Computed values

crystal	case	theory	remark	result
N₂O adsorbed on (CH₃)₃CN-precovered Mo(110) with 2.9 (CH₃)₃CN per nm²	1.75 nm² cell	rev-vdW-DF2	an adsorbed state may be short-lived; it may split as it lands	net Bader charge on the adsorbate -1.52 e; work function change on adsorption 0.23 eV; highest harmonic wavenumber of the adsorbate 1249 cm-1
RuCp2 adsorbed on bare α-Al2O3(1-102)	coverage 0.82 per nm², intact	r2SCAN+rVV10	-	net Bader charge on the adsorbate -0.02 e; vacuum level shift on adsorption -0.26 eV
Al(CH₃)₂Cl on the Al-precovered (14.3 atoms nm⁻²), Al/Co-terminated CoAl(110) surface	0.91 nm² cell	rev-vdW-DF2	it may split as it lands	net Bader charge on the adsorbate -0.98 e; work function change on adsorption -0.13 eV; highest harmonic wavenumber of the adsorbate 3016 cm-1
atomic H on B-precovered Ru(10-15) (11.8 B/nm²)	1.35 nm² cell	rev-vdW-DF2	-	net Bader charge on the adsorbate -0.23 e; work function change on adsorption 0.00 eV; highest harmonic wavenumber of the adsorbate 1132 cm-1
adsorbed Ni(CH₂CHCH₂) on Al-terminated NiAl(100)	-	rev-vdW-DF2	-	net Bader charge on the adsorbate -2.21 e; work function change on adsorption (one adsorbate per 1.0 nm²) -0.22 eV; highest harmonic wavenumber of the adsorbate 3074 cm-1
PH₃ on clean Re(0001)	coverage 0.95 per nm², intact	r2SCAN+rVV10	at best metastable, as a reacted form is lower in r2SCAN+rVV10	net Bader charge on the adsorbate 0.06 e; work function change on adsorption -0.59 eV
acetylacetone (enol) adsorbed on Ge(111), with one Cl on each top Ge atom	coverage 0.80 per nm², intact	r2SCAN+rVV10	-	net Bader charge on the adsorbate 0.01 e; vacuum level shift on adsorption -0.08 eV
SiF3 adsorbed on Si-terminated PtSi(011) (axes b < a < c) precovered with 10.1 Si per nm²	1.58 nm² cell	rev-vdW-DF2	-	net Bader charge on the adsorbate -0.32 e; work function change on adsorption 0.29 eV; highest harmonic wavenumber of the adsorbate 900 cm-1
SiCl4 adsorbed on Si-terminated MnP-type RhSi(011) (axes b < a < c) precovered with 3.8 PF3 per nm²	1.58 nm² cell	rev-vdW-DF2	-	net Bader charge on the adsorbate 0.02 e; work function change on adsorption -0.10 eV; highest harmonic wavenumber of the adsorbate 592 cm-1
N₂H₄ on aminated monoclinic HfO₂(001) bearing 3.8 nm⁻² bridging NH₂ and 3.8 nm⁻² bridging OH	coverage 0.95 per nm², intact	r2SCAN+rVV10	the surface is metastable, as it has a lower form	net Bader charge on the adsorbate 0.05 e; vacuum level shift on adsorption -0.59 eV
CH₃CHOH adsorbed on F-precovered Rh(111) with 9.9 F atoms per nm²	1.01 nm² cell	rev-vdW-DF2	includes a transfer of charge that depends on the cell, and is probably overstated	net Bader charge on the adsorbate 0.85 e; work function change on adsorption -1.53 eV; highest harmonic wavenumber of the adsorbate 3079 cm-1
TaF₅ on Si-precovered (11.8 nm⁻²), Si-terminated TaSi₂(10-12)	1.53 nm² cell	rev-vdW-DF2	-	net Bader charge on the adsorbate -0.30 e; work function change on adsorption 0.70 eV; highest harmonic wavenumber of the adsorbate 662 cm-1
acetic acid adsorbed on Pt(111), with a quarter layer of O in fcc hollows (2×2)	coverage 0.94 per nm², intact	r2SCAN+rVV10	at best metastable, as a reacted form is lower in r2SCAN+rVV10	net Bader charge on the adsorbate 0.11 e; work function change on adsorption -1.00 eV
H₂ adsorbed on CO-precovered Ir(111) with 7.8 CO per nm²	1.03 nm² cell	rev-vdW-DF2	-	net Bader charge on the adsorbate 0.01 e; work function change on adsorption -0.01 eV; highest harmonic wavenumber of the adsorbate 4298 cm-1
atomic Al adsorbed on Al/Ir-terminated IrAl(110) precovered with 7.8 Cl per nm²	1.02 nm² cell	rev-vdW-DF2	the surface itself rearranges; the layer rearranges into a higher form than its reference, and a lower one may exist; an adsorbed state may be short-lived	net Bader charge on the adsorbate 1.26 e; work function change on adsorption -0.17 eV; highest harmonic wavenumber of the adsorbate 314 cm-1
Ru(dmbd)(CO)3 adsorbed on Al-terminated RuAl(100) precovered with 1.2 dmbd per nm²	1.61 nm² cell, dmbd: 2,3-dimethylbutadiene	rev-vdW-DF2	-	net Bader charge on the adsorbate -1.59 e; work function change on adsorption 0.47 eV; highest harmonic wavenumber of the adsorbate 3134 cm-1
RuCp2 adsorbed on α-cristobalite SiO2(101) with 4.9 NH2 per nm²	coverage 0.61 per nm², intact	r2SCAN+rVV10	the surface is metastable, as it has a lower form	net Bader charge on the adsorbate 0.02 e; vacuum level shift on adsorption 0.06 eV
SiN(C(CH3)(NCH(CH3)2))(CH(CH3)2) adsorbed on Ni/Si-terminated NiSi(010) (axes b < a < c)	-	rev-vdW-DF2	the surface itself rearranges	net Bader charge on the adsorbate -0.16 e; work function change on adsorption (one adsorbate per 1.73 nm²) -1.33 eV; highest harmonic wavenumber of the adsorbate 3161 cm-1
Si3H8 adsorbed on Si-terminated C54-TiSi2(111) precovered with 3.9 (Cp) per nm²	1.82 nm² cell	rev-vdW-DF2	it may split as it lands; the layer has a lower arrangement that the search missed	net Bader charge on the adsorbate 0.00 e; work function change on adsorption 0.07 eV; highest harmonic wavenumber of the adsorbate 2162 cm-1
atomic I adsorbed on Ru/Si-terminated CsCl-type RuSi(110) precovered with 5.1 I per nm²	0.97 nm² cell	rev-vdW-DF2	-	net Bader charge on the adsorbate -0.22 e; work function change on adsorption 0.12 eV; highest harmonic wavenumber of the adsorbate 125 cm-1
SiHI2 adsorbed on Si-terminated IrSi(011) (axes b < a < c) precovered with 4.4 PF3 per nm²	1.57 nm² cell	rev-vdW-DF2	an adsorbed state may be short-lived	net Bader charge on the adsorbate 0.10 e; work function change on adsorption -0.07 eV; highest harmonic wavenumber of the adsorbate 2212 cm-1
CHF₃ on clean Ta(110)	coverage 0.81 per nm², intact	r2SCAN+rVV10	-	net Bader charge on the adsorbate -0.07 e; work function change on adsorption -0.15 eV
HNMe2 adsorbed on bare zinc-blende ZnS(110)	coverage 0.82 per nm², intact	r2SCAN+rVV10	-	net Bader charge on the adsorbate 0.11 e; vacuum level shift on adsorption -0.77 eV
SiCl₂F adsorbed on Ti₅Si₃(0001) exposing both Si and Ti atoms	-	rev-vdW-DF2	the program warned about an electronic state	net Bader charge on the adsorbate -0.89 e; work function change on adsorption (one adsorbate per 1.44 nm²) 0.15 eV; highest harmonic wavenumber of the adsorbate 758 cm-1